DFT results

Calculations on cadmium stannate (space group C2/m, #12) with MACE-MPA-0 (machine-learned potential) (remark: without LO-TO splitting) yield a highest phonon wavenumber at q = 0 (without LO–TO splitting) of 610 cm-1.